First-principles data

PBE gives a (11-20)-oriented surface of tantalum monophosphide (P-6m2) (11.6 Å film) a surface energy per unit area of 2.55 J/m².
MACE-MPA-0 (machine-learned potential) gives a (100)-oriented surface of scandium sesquioxide (C2/m) (5.6 Å film) a surface energy per unit area of 0.89 J/m².